Calculated properties

## La-W co-doped Pbcn HfO<sub>2</sub> (6.25 cat.% La, 3.12 cat.% W), zero pressure, one Hf<sub>29</sub>La<sub>2</sub>WO<sub>64</sub> SQS
r2SCAN+rVV10 results
remark: not checked against measurements
shortest pseudocubic lattice parameter: 4.976 Å
intermediate edge length of the pseudocubic cell: 5.193 Å
max(a<sub>pc</sub>, b<sub>pc</sub>, c<sub>pc</sub>): 5.658 Å

## monoclinic (P21/c) ZrO2 with Ge on 6.25% of the cation sites and uncompensated vacancies on 1.56% of the O sites, stress-free, one quasi-random Zr30Ge2O63 cell
DFT (LDA) results
remark: not checked against measurements
shortest pseudocubic lattice parameter: 5.076 Å
intermediate edge length of the pseudocubic cell: 5.163 Å
max(a<sub>pc</sub>, b<sub>pc</sub>, c<sub>pc</sub>): 5.254 Å